Computed values

compound & symmetry & system & functional & longitudinal modulus C$_{L}$ as entered in AMSET [GPa] \\
\hline
α-germanium selenide & Pnma, No. 62 & temperature: 600, bands: hse06, carriers: electrons, doping: 19 & strained cells' stresses (r2SCAN+rVV10) & 56 \\
Cu$_{2}$HgTe$_{4}$Ti & P$\bar{4}$2m, No. 111 & temperature: 600, bands: hse06, carriers: holes, doping: 19 & strained cells' stresses (r2SCAN) & 50 \\
LiMoO$_{2}$ & P$\bar{1}$, No. 2 & temperature: 900, bands: hse06, carriers: holes, doping: 19 & strained cells' stresses (r2SCAN) & 299 \\
digallium pentatelluride (Ga$_{2}$Te$_{5}$) & I4/m, No. 87 & temperature: 600, carriers: holes, doping: 19 & strained cells' stresses (r2SCAN+rVV10) & 52 \\